Task: estimate the r2SCAN+rVV10 result for Cs3SiB11H2 in C2/m.
Answer: bulk modulus 54 GPa

Q: What does DFT (r2SCAN) give for NaCoP in P4/nmm, tetragonal?
A: The bulk modulus is 62 GPa.

Task: estimate the DFT (r2SCAN) result for SrAu5 in P6/mmm, hexagonal.
Answer: bulk modulus 104 GPa

Q: What does DFT (r2SCAN) give for AgCu2TaTe2S2 in P222?
A: The bulk modulus is 32 GPa.